| Compound | Functional | Remark | Interface dipole [eV] |
|---|---|---|---|
| Amm2 BaTiO3(100) on I4/mmm Sr2ZnN2(001) | r²SCAN+rVV10 | - | 4.42 |
| P63/mmc AuSn(10-11) on Fm-3m GeTe(100) | r²SCAN+rVV10 | - | -0.07 |
| film of orthorhombic Pt2Ge3(100) on hexagonal AlN(10-10) | r²SCAN+rVV10 | - | 0.28 |
| P-62m TaN(11-20) on P42/mnm MgF2(100) | r²SCAN+rVV10 | - | -0.18 |
| film of cubic FeNi3(100) on trigonal GeO2(10-11) | r²SCAN+rVV10 | - | -0.32 |
| I4mm BaSrTi2O6(100) [perovskite (110)] on Fd-3m MgAl2O4(110) | r²SCAN+rVV10 | - | -0.46 |
| Pm-3m YbPd(111) on P-3m1 SrMg2Sb2(0001) | r²SCAN+rVV10 | - | -0.92 |
| film of tetragonal HfH2(112) on cubic In2O3(100) | r²SCAN+rVV10 | - | -1.43 |
| film of tetragonal Bi2O2Se(112) on tetragonal K2PdCl4(201) | r²SCAN+rVV10 | - | 0.24 |
| bilayer with BiBrTe on top of In2Se3-tet | r²SCAN+rVV10 | - | -0.019 |
| film of C49 ZrSi2(010) on tetragonal ZnGeAs2(100) | r²SCAN+rVV10 | - | -0.44 |
| film of hexagonal Zr(10-11) on cubic Y3Al5O12(110) | r²SCAN+rVV10 | - | 1.17 |
| film of tetragonal AlGaAs2(100) [zincblende (110)] on perovskite GdScO3(001) | r²SCAN+rVV10 | - | 1.76 |
| Fd-3m YRh2(100) on I-42d SiO2(100) | r²SCAN+rVV10 | - | -0.81 |
| bilayer with GaSe on top of PbBi2Te4 | r²SCAN+rVV10 | - | -0.029 |
| bilayer with PbBi2Te4 on top of BiTeBr | r²SCAN+rVV10 | unreliable, as it has next to no gap | -0.053 |